Crystal & System & Theory & Remark & Solution energy (hexagonal La$_{2}$O$_{3}$ consumed, monoclinic HfO$_{2}$ formed) [eV per La] \\
\hline
unsupported 6-cation-layer HfO$_{2}$ (-111) slab cleaved from the monoclinic P21/c phase & with 2 H2O taken up on each face, doped with 2 La for Hf and 1 O vacancy per 44 Å² cell, dopants in the outermost cation layer & r2SCAN+rVV10 & not checked against measurements; includes a lasting rearrangement of the host & -0.148 \\